Q: What does DD-PBE0 + transition-state theory with r2SCAN prefactors give for an O vacancy in amorphous In-Ga-Zn oxide (In:Ga:Zn = 2:3:1) (174-atom sample no. 8) (remark: a learned potential made the glass; not checked against measurements; corrected for the glass's own relaxation)?
A: The log10 of the defect's diffusivity in cm²/s (at 100 °C, Fermi level at the conduction band minimum, with trapping at charge 0) is -24.5, the log10 of the defect's diffusivity in cm²/s (at 200 °C, Fermi level at the conduction band minimum, with trapping at charge 0) is -19.4, the log10 of the defect's diffusivity in cm²/s (at 300 °C, Fermi level at the conduction band minimum, with trapping at charge 0) is -16.2 and the log10 of the defect's diffusivity in cm²/s (at 400 °C, Fermi level at the conduction band minimum, with trapping at charge 0) is -13.8.

Q: What does r2SCAN + transition-state theory give for missing oxygen atom in amorphous In-Ga-Zn oxide with In, Ga and Zn in the atomic ratio 2:1:2 (structure 2, 161 atoms per cell) (remark: a learned potential made the glass; not checked against measurements)?
A: The log10 of the defect's diffusivity in cm²/s (at 100 °C, Fermi level at the conduction band minimum, with trapping at charge 0) is -19.1, the log10 of the defect's diffusivity in cm²/s (at 200 °C, Fermi level at the conduction band minimum, with trapping at charge 0) is -15.3, the log10 of the defect's diffusivity in cm²/s (at 300 °C, Fermi level at the conduction band minimum, with trapping at charge 0) is -12.9 and the log10 of the defect's diffusivity in cm²/s (at 400 °C, Fermi level at the conduction band minimum, with trapping at charge 0) is -11.2.